First-principles data

[r2SCAN meta-GGA] 2H-MoS2 (space group P63/mmc), nearest-neighbor Se_S–H_i pair, 2H polytype, at the measured lattice, charge -1, Cs symmetry, atom: the defect's H, with 1 S as neighbours: largest principal self-force constant with all other atoms frozen = 11.4 eV/Å², intermediate principal value of the onsite force-constant tensor Φ_ii (all other atoms clamped) = 2.15 eV/Å², lowest eigenvalue of the single-atom Hessian (all other atoms frozen) = 1.54 eV/Å², H − D isotopic difference in harmonic zero-point vibrational energy (ZPVE) = 57 meV
[r2SCAN meta-GGA] NiSi (space group Pnma), point defect C_i, alternative low-energy site, C coordinated by 4 Si and 2 Ni, host Ni displaced off lattice sites, 0.78 Å from the nearest ideal Ni site: ħω_min of the three C normal modes (frozen host) = 48 meV, C LVM energy (middle of 3 modes, fixed host) = 72 meV, ħω_max of the three C modes (fixed host) = 78 meV